{"formula": "bare W(110) surface", "case": "reaction AlMe* → Al* + Me* (further dissociation; following AlMe3 → AlMe2* + Me* and then AlMe2* → AlMe* + Me*; the grafted Al is bonded to four W of the surface), 1.13 nm² cell", "xc": "r2SCAN+rVV10", "zero-point energy correction to the activation energy [eV]": -0.04, "zero-point vibrational energy (ZPVE) correction to the reaction energy [eV]": -0.02}
{"formula": "otherwise clean InP(111)A-(2×2)", "case": "reaction H2(g) + Cl* → H* + HCl(g) (exchange with a surface group; the molecule's H atom bonds to the surface group's Cl atom, and the rest of the molecule stays on the surface) at a surface In atom, a neighbouring P bears H, 1.80 nm² cell", "xc": "r2SCAN+rVV10", "remark": "the saddle covers only part of the step", "ΔZPE‡ from the initial state of the path [eV]": -0.01, "zero-point correction to E_TS, with the separated reactants as the zero of energy [eV]": 0.05}
{"formula": "hydroxylated β-Ga2O3(010) with 5.8 terminal and 5.8 bridging OH/nm²", "case": "reaction O-H* + Ga(iPr)3 → O-Ga(iPr)2* + C3H8 (first ligand exchange), 1.37 nm² cell", "xc": "r2SCAN+rVV10", "ZPE contribution to the surface reaction barrier E_a, referenced to the adsorbed reactant [eV]": -0.14, "zero-point correction to E_TS, with the separated reactants as the zero of energy [eV]": -0.09, "ΔE_ZPE of adsorption, prior to reaction [eV]": 0.05, "zero-point vibrational contribution to the energy of reaction, from isolated reactants to isolated products [eV]": 0.02}
{"formula": "amorphous SiO2 with an areal fluorine density of 4.1 atoms/nm²", "case": "etch step (*O)SiF3 + H2O(g) → *OH + SiF3(OH)(g) (H2O breaking the last Si-O back bond; once the site has reacted with 2 HF), at the Si that starts bonded to F at 1.56, F at 1.57, F at 1.57 and O at 1.60 Å, whose 1.60 Å bond breaks, 1.45 nm² cell", "xc": "r2SCAN+rVV10", "remark": "one patch of a glass that a learned potential made; one site of one small amorphous model; the surface is metastable, as it has a lower form", "zero-point contribution to the activation barrier measured from the adsorbed reactant [eV]": -0.09, "ZPE correction to E_TS (referenced to the separated reactants) [eV]": 0.01, "ΔZPE_ads (before reaction) [eV]": 0.09, "vibrational zero-point energy of the separated products relative to that of the separated reactants [eV]": 0.03}
{"formula": "β-phase Si3N4 (0001) surface functionalized with NH2 at 6.0 groups/nm² and NH at 6.0 groups/nm²", "case": "etch step (*N)SiF3 + H(g) → *N• + SiHF3(g) (H• breaking the last Si-N back bond, from the Si side; once the site has reacted with 2 HF), 1.50 nm² cell", "xc": "r2SCAN+rVV10", "remark": "the saddle covers only a later part of the step", "zero-point contribution to the activation barrier measured from the adsorbed reactant [eV]": 0.12, "ZPE correction to E_TS (referenced to the separated reactants) [eV]": 0.17}
{"formula": "(2×1) Si(100) with one hydrogen atom chemisorbed on each atom of the surface dimers", "case": "etch step (*Si)2(*SiH)Si• + SF6(g) → (*Si)2(*SiH)SiF + SF5(g) (the dangling bond taking F from SF6), 1.18 nm² cell", "xc": "r2SCAN+rVV10", "zero-point contribution to the activation barrier measured from the adsorbed reactant [eV]": -0.09, "ZPE correction to E_TS (referenced to the separated reactants) [eV]": -0.09, "ΔZPE_ads (before reaction) [eV]": 0.01, "vibrational zero-point energy of the separated products relative to that of the separated reactants [eV]": -0.08}
{"formula": "otherwise clean AlAs(110)", "case": "reaction In(CH3)2* → InCH3* + CH3* (decomposition of an adsorbed fragment; the group's CH3 moves to a surface Al atom that is three or more bonds from its site, and its In atom bonds to a surface As atom that is two bonds from its site) at two bonded surface atoms (Al-CH3 and As-In(CH3)2), 1.36 nm² cell", "xc": "r2SCAN+rVV10", "zero-point energy correction to the activation energy [eV]": 0.00, "zero-point vibrational energy (ZPVE) correction to the reaction energy [eV]": 0.01}
{"formula": "(001) facet of SnF4", "case": "ligand transfer F* + Hhfac → hfac* + HF, which hands hfac to a top Sn atom (originally bonded to 6 F), 1.65 nm² cell", "xc": "r2SCAN+rVV10", "zero-point energy contribution to the activation energy from the adsorbed state [eV]": -0.08, "ZPE(TS) − ZPE(separated reactants) [eV]": -0.05, "zero-point vibrational energy correction to the adsorption energy before reaction [eV]": 0.03, "difference in zero-point vibrational energy between the separated products and the separated reactants [eV]": -0.09}
{"formula": "H-covered Ge(001)-2×1", "case": "reaction H* + H* → H2(g) (recombinative desorption) at neighbouring atoms of two dimers in one row (Ge-H and Sn-H), 2.56 nm² cell", "xc": "r2SCAN+rVV10", "zero-point energy correction to the activation energy [eV]": -0.09, "zero-point energy correction to the reaction energy to the separated products [eV]": -0.11}
{"formula": "bare Pt(111) surface", "case": "reaction Me* + H* → CH4 (ligand's removal by adsorbed hydrogen; following CH4 → Me* + H*), 1.07 nm² cell", "xc": "r2SCAN+rVV10", "remark": "its electronic state is in doubt", "zero-point energy correction to the activation energy [eV]": 0.00, "zero-point energy correction to the reaction energy to the separated products [eV]": 0.10}
{"formula": "(110) surface of diamond covered with hydrogen except at the reaction site", "case": "reaction H(g) + CH3* → CH4(g) (abstraction by a radical) at a surface C atom, a neighbouring C bears H, 1.07 nm² cell", "xc": "r2SCAN+rVV10", "ZPE contribution to the surface reaction barrier E_a, referenced to the adsorbed reactant [eV]": 0.02, "zero-point correction to E_TS, with the separated reactants as the zero of energy [eV]": 0.03, "ΔE_ZPE of adsorption, prior to reaction [eV]": 0.01, "zero-point vibrational contribution to the energy of reaction, from isolated reactants to isolated products [eV]": 0.12}
{"formula": "Ge(111) covered by 1 ML H (one per top Ge atom)", "case": "etch step (*Ge)3Ge(NH2) + HCl(g) → (*Ge)2GeCl(NH2) + *GeH (HCl breaking the Ge-Ge back bond), 1.25 nm² cell", "xc": "r2SCAN+rVV10", "zero-point energy contribution to the activation energy from the adsorbed state [eV]": -0.17, "ZPE(TS) − ZPE(separated reactants) [eV]": -0.02, "zero-point correction to ΔE_r, infinitely separated reactants to product [eV]": 0.06}
{"formula": "α-Al2O3(0001) bearing 15.3 bridging OH per nm² (hydroxylated)", "case": "reaction O-H* + O-Zr(OH)3* → (O)2Zr(OH)2* + H2O (condensation; following O-H* + ZrCl4 → O-ZrCl3* + HCl and then O-ZrCl3* + H2O → O-ZrCl2(OH)* + HCl and then O-ZrCl2(OH)* + H2O → O-ZrCl(OH)2* + HCl and then O-ZrCl(OH)2* + H2O → O-Zr(OH)3* + HCl; the grafted Zr is bonded to one O and two OH of the surface), 1.37 nm² cell", "xc": "r2SCAN+rVV10", "ZPE correction to the activation barrier [eV]": -0.11, "zero-point correction to the reaction energy to the separated products [eV]": -0.09}
{"formula": "bare InAs(110)", "case": "reaction PH3(g) → PH2* + H* (dissociative adsorption; PH2 goes to the In atom and H to the As atom) at two bonded surface atoms (bare In and bare As), 1.57 nm² cell", "xc": "r2SCAN+rVV10", "ZPE contribution to the surface reaction barrier E_a, referenced to the adsorbed reactant [eV]": -0.11, "zero-point correction to E_TS, with the separated reactants as the zero of energy [eV]": -0.05, "ΔE_ZPE of adsorption, prior to reaction [eV]": 0.06, "change in the product's energy relative to the separated reactants on including ZPE [eV]": 0.01}
{"formula": "bare Al(111) surface", "case": "reaction F* + SiF3* → SiF4 (ligand's removal by a reducing agent's fragment; following SiF4 → SiF3* + F*; the grafted Si is bonded to one Al of the surface), 1.10 nm² cell", "xc": "r2SCAN+rVV10", "remark": "the reference surface isn't in its lowest form", "zero-point energy correction to the activation energy [eV]": -0.02}
{"formula": "ZrO2(-111) (monoclinic), fluorinated, 18.0 F per nm²", "case": "etch step HF(g) → F (on 1 Zr) + H (on 1 O), with the surface's Zr-F and Zr-F formed, and O-Zr and Zr-F parted (HF splitting its H-F bond, starting over Zr and O), 1.33 nm² cell", "xc": "r2SCAN+rVV10", "remark": "the saddle covers only a later part of the step; the surface is metastable, as it has a lower form", "zero-point contribution to the activation barrier measured from the adsorbed reactant [eV]": -0.07, "ZPE correction to E_TS (referenced to the separated reactants) [eV]": 0.00}